crystal; symmetry; case; method; remark; heat of formation [eV atom⁻¹]
Mo4IrPt2Ni; Amm2; -; DFT (PBEsol); -; -0.14
CoNi2In3; P4/mmm; -; WC; doubtful: it includes the strain energy of another functional's geometry; 0.01
ZnNi5; P-62m; -; DFT (PBEsol); -; -0.06
TaNbIr; Fmmm; -; SevenNet-l3i5 (machine-learned potential); -; -0.45
Ba2FePbC6; P4/mmm; -; DFT (PBEsol); -; 1.94
CdZnSeTe; R3m; -; r2SCAN+rVV10; -; -0.56
NbIr; Pmma; -; DFT (r2SCAN); -; -0.60
Cr2VNb2N5; P1; -; PET-OMat-S (machine-learned potential); -; -0.75
GeBi2Sb2S7; P3m1; -; rev-vdW-DF2; -; -0.40
Cu2SnSeS2; Cc; -; PET-OMAD-S (machine-learned potential); -; -0.33
MgPtGa; P-6m2; -; SCAN+rVV10; -; -0.81
HfSi4C4Sn; Cm; -; PET-MAD-S 1.6 (machine-learned potential); -; 0.15
VCu3; Fm-3m; -; DFT (PBEsol); -; 0.15
Na3LiGa4C4; P-6m2; -; DFT (r2SCAN); -; 0.25
In6Te2Se3S; P3m1; -; r2SCAN+D3(BJ); -; -0.58
VCoGe; P63mc; -; PET-OMat-S (machine-learned potential); -; -0.28
MoCr4In; F-43m; -; hybrid DFT (HSE06); -; 0.88
NbW3Se8; Pmm2; -; DFT (LDA); doubtful: it includes the strain energy of another functional's geometry; -0.67
NiRhAl4; P3m1; -; MS-B86bl; -; -0.41
GdCr2Ge2; I4/mmm; -; DFT (r2SCAN); -; -0.51
CuW8; I4/mmm; -; DFT (PBEsol); -; 0.19
Mo2GaC; R3m; -; DFT (PBEsol); -; -0.19
Ni3AgSn2Bi; Cm; -; BLYP; doubtful: it includes the strain energy of another functional's geometry; 0.21
CsSnH; P21/m; -; RPA@r2SCAN; doubtful: it includes the strain energy of another functional's geometry; -0.26
Ta7Ni6; R-3m; -; DFT (LDA); doubtful: it includes the strain energy of another functional's geometry; -0.27
silver orthothiophosphate (Ag3PS4); P-43m; -; PET-OMAD-S (machine-learned potential); -; -0.16
ReMoPAs3; Cm; -; DFT (PBEsol); -; -0.23
CrCo2PdN; P4/mmm; -; SevenNet-l3i5 (machine-learned potential); -; -0.16
CrNi3Se2S2; Cmm2; -; SevenNet-l3i5 (machine-learned potential); -; -0.44
Ti3RuCoCu; I4/mmm; I4/mmm order with 100% unlike pairs; DFT (r2SCAN); doubtful: it includes the strain energy of another functional's geometry; -0.41
ZrMoSn2S8; C2/m; -; TM; doubtful: it includes the strain energy of another functional's geometry; -0.76
ordered In0.6Al0.4P; C2/m; -; DFT (LDA); doubtful: it includes the strain energy of another functional's geometry; -0.15